Computed values

VOCl3 + CH3OH → VO(CH3O)Cl2 + HCl (gas-phase protonolysis) by PW6B95-D3(BJ)//ωB97X-D3(BJ) (remark: the same calculation in ωB97M-V missed its lab check on activation energies) => activation enthalpy ΔH‡ at 298 K for the singlet pathway from isolated reactants 37.4 kJ mol⁻¹
otherwise clean Si(001)-2×1, with its top layer of Ge, reaction SnH2* → SnH* + H* (decomposition of an adsorbed fragment; the group's H moves to a surface Ge atom that is bonded to its site) bridging neighbouring atoms of two dimers in one row (Ge and Ge), 2.36 nm² cell by r²SCAN+rVV10 (remark: the reference surface relaxed to a lower form) => post-reaction bond distance R(H-Ge) of the newly formed bond 1.54 Å
SiC in #216, substitutional B on the Si site at the C-core 30° Shockley partial, Burgers vector 1/6⟨112⟩, line along ⟨110⟩, glide plane (111), core structure: glide set, with its core atoms paired along the line, one defect per 12.3 Å of line by DFT-r2SCAN => distance between B and its closest neighboring atom at the core, charge -1 1.67 Å, q_Löwdin(B) at the dislocation core, defect charge q = -1 0.09 e, distance from the dislocation core center to the most stable site, q = -1 2.3 Å, Voronoi excess volume, before segregation, of its most favourable core site at charge -1 0.4 %
a shorted capacitor of polar (Pca21) Hf0.5Zr0.5O2 (001) between RuAl(110) electrodes, 8 cation planes thick, ordered alloy, CsCl-type RuAl strained to fit the film, abrupt single-domain model, polarization counted from cubic fluorite, with 1/2 O removed and 1/2 N added for each outermost cation at its top interface, polarized away from the top interface, planes counted from the interface that the polarization points away from by r²SCAN+rVV10 (remark: not checked against measurements) => N(EF) in cation plane 7 0.0054 per eV per cation, N(EF) in cation plane 8 0.095 per eV per cation